Ti₂Ru₂CoCuAl₂ in P4̄m2, no. 115, 67% unlike-species pairs, P4̄m2 ordering by r2SCAN -> length of lattice vector a 4.166 Å, unit-cell parameter c 6.138 Å, D_calc 7.395 g cm⁻³, ⟨d_NN⟩ 2.571 Å
CrCoPd₆ in P4/mmm, no. 123 by PET-OMat-S (machine-learned potential) (remark: not the ground state) -> lowest zone-centre optic mode frequency (negative when imaginary) 54.79 cm⁻¹
SrCu3Ge4O12 in Im-3, -1% biaxial strain in the (001) plane by HSE06 -> calculated E_gap 3.83 eV
Cr₃Al₄ in I4/mmm, no. 139, (001) plane strained biaxially by -2.4%, remaining dimensions unchanged by LDA -> electronic density of states near the Fermi level (within about 0.2 eV) 0.558 states/eV per atom, spin polarization near the Fermi level -5.09 %, highest spin magnetic moment among all atomic sites 1.504 Bohr magnetons
InGa₄N₃Sb₂ in Imm2, no. 44 by PBEsol -> E_form -0.07 eV/atom
ZnGa2S2TeSe in P1 by HSE06+BSE -> median energy of optical transitions 5.131 eV
Zr₃HfSe₂Te₆ in P2/m, no. 10, ε_biax = +1.2% in the (010) plane by HSE06 -> calculated E_gap 0.00 eV
TiSi2-type TiGe₂, uniaxial strain ε = +1.5% along [010] by PBEsol -> electronic density of states near the Fermi level (within about 0.2 eV) 0.363 states/eV per atom, energy relative to the unstrained structure 2.268 meV/atom, σ (uniaxial, tension positive) 3.528 GPa
MnGeN₂ in R3̄m, no. 166 by v2-sregTM (remark: not the ground state) -> electronic density of states near the Fermi level (within about 0.4 eV) 0.274 states/eV per atom, highest spin magnetic moment among all atomic sites 2.674 Bohr magnetons [experimental value: MnGeN2 (Pna21): ordered moment = 3.5 μB (for Mn, 298 K)]
Fe₃Co₃Ni in I4mm, no. 107, ε_biax = +2.4% in the (110) plane by SevenNet-l3i5 (machine-learned potential) (remark: doubtful: it relaxed to a cell whose proportions differ from the given one's by over 8%) -> average volume per atom 11.6 Å^3/atom
Ge₅S₇ in C2/m, no. 12 by vdW-DF-cx (remark: doubtful) -> electronic density of states near the Fermi level (within about 0.4 eV) 0.193 states/eV per atom
DyFe₃B₂ in P6/mmm, no. 191 by PBEsol -> spin polarization near the Fermi level -63.36 %, G_H 73.28 GPa, Young's modulus (Voigt–Reuss–Hill average) 195.5 GPa, C11 314.6 GPa, C12 179.4 GPa, C13 177.9 GPa
CsIn₃ in I4̄m2, no. 119, uniaxial strain ε = -1% along [001] by LDA -> electronic density of states near the Fermi level (within about 0.4 eV) 0.178 states/eV per atom
Y₂RuCo₃ in R3̄m, no. 166 by LDA -> electronic density of states near the Fermi level (within about 0.2 eV) 1.222 states/eV per atom, highest spin magnetic moment among all atomic sites 0.000 Bohr magnetons, spin polarization near the Fermi level -13.75 %
ZrRu₃N₄ in Cmmm, no. 65, pressurized to 6 GPa by r2SCAN -> length of lattice vector a 5.675 Å, cell length b 8.695 Å, unit-cell parameter c 3.273 Å, D_calc 9.261 g cm⁻³, ⟨d_NN⟩ 2.125 Å, shortest bond length from Ru to its first coordination sphere 2.072 Å
Hf4VSSe9 in P3m1 by r2SCAN+D3(BJ)-ATM -> average volume per atom 24.2 Å^3/atom